Computed values

formula; space group; functional; remark; net magnetic moment μ [μB/atom]
Ba₃NF₃; No. 11; r²SCAN; -; 0.00
Y₆Ni₂Pt; No. 71; r²SCAN; -; 0.00
TaWC; No. 156; r²SCAN; -; 0.00
Ca₄NdO(BO₃)₃; No. 8; r2SCAN+rVV10; 4f moments left out; 0.00
cristobalite-like GeSe₂; No. 122; HSE06+D3; -; 0.00
Li₄Co₃Sn₃Sb₂O₁₆; No. 8; r2SCAN+U; -; 0.00
WMn3B4; Pmm2; r²SCAN; -; 0.86
BaSrNi2O6; P-6m2; r²SCAN; -; 0.00
LiIn3P2S2; Fmm2; r²SCAN; -; 0.00
BiGaSe₃; No. 11; r2SCAN+rVV10; -; 0.00
GdBiTe3; R3m; r2SCAN+rVV10; -; 0.00
RbY₃S₄; No. 194; r²SCAN; -; 0.00
CuBeGaSe₃; No. 8; r2SCAN+rVV10; -; 0.00
ThRe₂Al₁₀; No. 63; r²SCAN; -; 0.00
Tl₂CdSnTe₄; No. 121; r2SCAN+rVV10; -; 0.00
Fe₂Ir; No. 63; r²SCAN; -; 2.34
GeSi3O8; Immm; r²SCAN; -; 0.00
Ba₂LaBiO₆; No. 12; r2SCAN+rVV10; -; 0.00
Al₂Si₂O₇; No. 12; r²SCAN; -; 0.00
Rb₂Ce₂S₅; No. 64; r2SCAN+rVV10; -; 0.00
SrCu₂(SeO₃)₂Cl₂; No. 4; r2SCAN+U; -; 0.00
Cu₃SbTe₄; No. 121; r²SCAN; -; 0.00
Hf₂SnP; No. 194; r2SCAN+rVV10; -; 0.00
Ti5Sn2; C2/m; PBEsol; -; 0.00